- Bi2In4Ca (C2/m, No. 12): vdW-DF3-opt2 formation enthalpy -0.22 eV atom⁻¹